Formula	Symmetry	Method	Remark	Result
SnTiCsBr$_6$	C2	r²SCAN+U+rVV10 shifted to the HSE06 gap	-	static index of refraction (electronic only) 1.94; electronic part of the relative permittivity (ε$_{el}$) 3.75; optical constant n at 589 nm 2.05; optical birefringence (λ → ∞) 0.164; refractive-index anisotropy at 589 nm 0.280; threshold energy for direct absorption of 1 per micrometer 2.52 eV
SrGe$_2$O$_5$	C2/c	r2SCAN	elastically unstable	elastic constant C$_{11}$ 212 GPa; elastic constant C$_{12}$ 74.1 GPa; elastic constant C$_{13}$ 78.5 GPa; elastic constant C$_{22}$ 305 GPa; elastic constant C$_{23}$ 101 GPa; elastic constant C$_{33}$ 278 GPa
Co$_2$Y$_5$B$_6$	R$\bar{3}$m	r2SCAN	-	avg. Bader charge (Y) 1.20 e; avg. Bader charge (Co) -0.82 e; avg. Bader charge (B) -0.58 e
HfNa$_2$I$_6$	R$\bar{3}$	r²SCAN+rVV10 shifted to the HSE06 gap	-	refractive index at 589 nm (E ⊥ c) 2.23; index of refraction along c at a wavelength of 589 nm 2.26